DFT results

CsGdBeS3 (Cmcm, #63) by r2SCAN+rVV10 → mean atomic spin moment of gadolinium including its induced spin density 7 μ_B
BaGdCuO2(BO3) (P4bm, #100) by r2SCAN+U → mean atomic spin moment of gadolinium including its induced spin density 7 μ_B, mean atomic spin moment of copper including its induced spin density 0.70 μ_B
Ba2GdAlSe5 (P-1, #2) by r2SCAN+rVV10 → mean atomic spin moment of gadolinium including its induced spin density 7 μ_B
Mg4MnTe4Se (I-4, #82) by r2SCAN+rVV10 → mean atomic spin moment of manganese including its induced spin density 5 μ_B
KCrZrS4 (Pm, #6) by r²SCAN → mean atomic spin moment of chromium including its induced spin density 3 μ_B
Ni(H2PO2)2·6H2O (C2/c, #15) by r2SCAN+rVV10 → mean atomic spin moment of nickel including its induced spin density 2 μ_B
ScNi4Pt (F-43m, #216) by r²SCAN → mean atomic spin moment of nickel including its induced spin density 0.46 μ_B
VRhGe (P4/nmm, #129) by r²SCAN (remark: With all its spins parallel, the crystal lies 72 meV per spin above this order in r2SCAN, which is far less than in the model. So its spins don't follow the model, and none of these values can be relied on) → mean atomic spin moment of vanadium including its induced spin density 1.17 μ_B